AgZn<sub>6</sub>Al<sub>17</sub>O<sub>32</sub> (P-4m2, No. 115)
functional: r²SCAN
E<sub>f</sub>: -2.9 eV/atom

Tl<sub>2</sub>Mg<sub>12</sub>Cd<sub>4</sub>InAlSe<sub>18</sub> (Pm, No. 6)
functional: r²SCAN
mass density: 4.34 g/cm3
E<sub>compound</sub> − E<sub>competing</sub> phases: 33 meV per atom
cohesive energy (E<sub>coh</sub>): 3.27 eV/atom

Tl<sub>2</sub>TiNb<sub>12</sub>O<sub>33</sub> (Cmmm, No. 65)
functional: r²SCAN
E<sub>f</sub>: -2.8 eV/atom

Zn<sub>2</sub>Hf<sub>5</sub>O<sub>12</sub> (P-1, No. 2)
functional: PBE0
calculated E<sub>gap</sub>: 6.5 eV